DFT results

amorphous InGaZnO4 (a-InGaZnO4), O atom (neighbours Ga at 1.86 Å (which has 4 O), Zn at 2.03 Å (5 O), In at 2.20 Å (6 O), In at 2.31 Å (6 O); 3.73 Å from the defect) at an O vacancy holding one H (charge +1; as H on metal; the missing O was bonded to 1 In, 2 Ga and 1 Zn; nearest metals Zn at 2.0 Å, Ga at 2.2 Å, In at 2.3 Å, Zn at 3.3 Å and Ga at 3.4 Å); r2SCAN ΔSCF (remark: not checked against measurements; a learned potential made the glass; includes a lasting rearrangement of the glass; without the cell's charged background, about 0.2 eV higher per unit of positive charge); O 1s XPS binding energy shift vs. the mean over O atoms in the defect-free film: 0.14 eV
amorphous SiO2 with 4.1 OH per nm², O atom (in C7H9O2Si; bonded to C and Si) of the adsorbed product of the step O-SiPh(OMe)2* + H2O → O-SiPh(OH)(OMe)* + MeOH (earlier: SiPh(OMe)3 binds at O-H and loses OMe as MeOH), coverage 0.69 per nm²; r2SCAN ΔSCF on r2SCAN+rVV10 geometries (remark: not checked against measurements; one small patch, and a learned potential made the glass; the surface is metastable, as it has a lower form; the product may have lower forms); core-level O 1s binding-energy shift (relative to O bonded to C and Si in gaseous SiPh(OMe)3): 0.41 eV; initial-state part of the O 1s shift (relative to O bonded to C and Si in gaseous SiPh(OMe)3): 0.93 eV; final-state (screening) part of the O 1s shift (relative to O bonded to C and Si in gaseous SiPh(OMe)3): -0.52 eV